HSE run on GeIn₂Se in No. 122, Se vacancy (remark: further charges may be stable) finished: (+2/0) defect level above the top of the valence band = 0.39 eV, (+2/0) defect level below the bottom of the conduction band = 0.09 eV
r²SCAN with HSE06 band edges run on calcite-type BO₃Sc in No. 167, native B interstitial finished: (+3/+1) defect level above the top of the valence band = 3.74 eV, (+3/+1) defect level below the bottom of the conduction band = 2.55 eV
HSE run on AuCuIn₂S₄ in No. 42, antisite Cu on the In sublattice (remark: further charges may be stable) finished: (−1/−2) defect level above the top of the valence band = 0.93 eV, (−1/−2) defect level below the bottom of the conduction band = 0.82 eV
r²SCAN+rVV10 with HSE06 band edges run on O₈P₂W in No. 12, S incorporated on the O sublattice, site 4i at 0.01 0 0.76 finished: (+1/0) defect level above the top of the valence band = 1.32 eV, (+1/0) defect level below the bottom of the conduction band = 2.28 eV